Calculated properties

Compound; Case; Method; Remark; Result
amorphous InGaZnO4 generated with a cooling rate of 270 K/ps; "In atom (neighbours O at 2.04, 2.10, 2.23, 2.29, 2.33 and 2.63 Å; nearest metal Ga at 2.92 Å; 3.8 Å from the defect) at an O vacancy (charge +2; the missing O was bonded to 1 In, 1 Ga and 1 Zn; nearest metals Ga at 1.7 Å, Zn at 2.4 Å, In at 2.9 Å, Zn at 3.1 Å and In at 3.6 Å)"; HSE06 ΔSCF on r2SCAN geometries; "not checked against measurements; a learned potential made the glass; the structure isn't a minimum in HSE06; without the cell's charged background, about 0.2 eV higher per unit of positive charge"; In 3d binding energy relative to the average for indium in the defect-free film 0.36 eV
Cu_Ir at the Σ5 (310)[001] STGB of CsCl-type IrAl; solute swapped for an Ir atom 1.3 Å from the plane of the boundary, one per 0.85 nm² of boundary area; DFT-r2SCAN; not checked against measurements; energy of the segregated solute minus that of the solute on a substitutional site in bulk IrAl -0.44 eV
hydrogen-terminated silicon (111) with one Si-H bond per top-layer atom; etch step (*Si)3SiH + I(g) → (*Si)3Si• + HI(g) (I• taking H), A_cell = 1.15 nm²; rev-vdW-DF2//r2SCAN+rVV10; "r2SCAN+rVV10 missed its lab check on barriers; semilocal DFT tends to lower or remove radicals' barriers; the saddle may be that of another motion; without the halogen atom's spin-orbit coupling"; barrier height relative to the separated reactants -0.16 eV
Σ5 (001) twist grain boundary in fcc Au; -; RPBE; the same calculation in r2SCAN missed its lab check; γGB 0.258 J m⁻²
ferroelectric orthorhombic hafnium(IV) oxide; hafnium–oxygen divacancy (Vac_Hf–Vac_O), charge -3, spin 1/2, on the O site with 3 Hf at a mean 2.10 Å, about C1 symmetry, nucleus: O with 2 Hf at 1.93 to 1.99 Å, 3.16 Å from the atom with the most spin; DFT-HSE06; the electron may be partly the host's own; "¹⁷O A-tensor eigenvalue of smallest magnitude -8.80 MHz; intermediate-magnitude principal value of the ¹⁷O hyperfine tensor -8.95 MHz; principal component of A(¹⁷O) with the largest absolute value -13.3 MHz; core-polarisation term of the isotropic ¹⁷O HFCC 0.96 MHz"
polar orthorhombic (Pca21) ZrO2 with Gd on 6.25% of the cation sites and Nb on 6.25% of the cation sites; stress-free, one quasi-random Zr28Gd2Nb2O64 cell; r2SCAN+rVV10; -; "direction-averaged clamped-strain static permittivity 26.3; static relative permittivity εr along the long axis a at constant strain 22.2; ε22(0), electronic plus ionic, at fixed strain 28.5; low-frequency dielectric constant along [001], the polar axis, at constant strain 28.4"
surface reaction NH3_ads + Cl_ads → NH2_ads + HCl_ads on Al-terminated Al3Ta(110); -; harmonic transition-state theory on RPBE//rev-vdW-DF2; -; log10 of the backward rate constant in site⁻¹ s⁻¹ at 300 °C and unit coverages 8.7
rock salt Al0.83Sc0.17N with compensating vacancies on 4.17% of the cation sites and compensating vacancies on 4.17% of the N sites; zero external stress, random alloy modelled by one Al38Sc8N46 SQS; HSE06 on r2SCAN+rVV10 geometries; the same calculation in r2SCAN+rVV10 missed its lab check; energy above the wurtzite phase 114.1 meV per formula unit
reaction MoH2Cp2(g) + 10 O2(g) → Mo(s) + 10 CO2(g) + 6 H2(g); -; CCSD(T) with measured sublimation enthalpies; -; ΔrH(298 K) -43.82 eV
Si(OEt)4 adsorbed on bare rutile TiO2(110); coverage 0.87 per nm², reacted: split into SiC6H15O3 (on O and Ti) and C2H5O (on Ti), 1 Si-O bond opened; HSE06-D3//r2SCAN+rVV10; "not checked against measurements; depends on the slab's thickness; other products may be lower"; reactive adsorption energy E_ads vs. gas-phase adsorbate (more negative = stronger binding) -3.09 eV
MeCHO adsorbed on bare W(110); coverage 0.88 × 10¹⁴ cm⁻², molecular state; r2SCAN+rVV10; this method missed its lab check; E_ads (negative for stable adsorption) -2.57 eV
pair of neutral C and Cs atoms in vacuum; lowest electronic state found, head-on collision, vs. center-of-mass energy; scalar-relativistic MP2; not checked against measurements; "r_min at 1000 eV 0.441 angstrom; r_min at 3000 eV 0.2786 angstrom"